Calculated properties

Calculations on CuAgAl2O4 (P-3m1) (2 + 2 superlattice) with r²SCAN yield a volume of 10.5 Å^3/atom.